Formula & Case & Functional & Remark & Reaction energy (from the separated reactants to the adsorbed products) [eV] \\
\hline
a-HfO$_2$ (6.7 OH/nm²) & reaction HfCl4 → HfCl3* + Cl* at a full inhibitor layer of methanethiol (bound by MeSH + OH* → CH3S* + H2O; 3.3 per nm²), 1.19 nm² cell & r2SCAN+rVV10 & not checked against measurements; one patch of a glass that a learned potential made & -1.54 \\
bare TiN(100) & reaction MoCl5 → MoCl4* + Cl* at a full inhibitor layer of acetone (bound by acetone → C3H5O* + ½ H2; 3.4 per nm²), less one molecule per cell,, 1.78 nm² cell & rev-vdW-DF2//r2SCAN+rVV10 & not checked against measurements & -2.84 \\
a-SiO$_2$ (4.1 OH/nm²) & reaction [C8H17O3P]H* + Hf(NMe2)4 → [C8H17O3P]Hf(NMe2)3* + HNMe2 (Hf(NMe2)4 = tetrakis(dimethylamido)hafnium) at a full inhibitor layer of octylphosphonic acid (bound by OctPO3H2 + OH* → PC8H18O3* + H2O; 4.1 per nm²), less one molecule per cell,, 1.45 nm² cell & optB88-vdW//r2SCAN+rVV10 & not checked against measurements; one patch of a glass that a learned potential made; the reference layer relaxed to a lower form; the slab has a lower form & -1.68 \\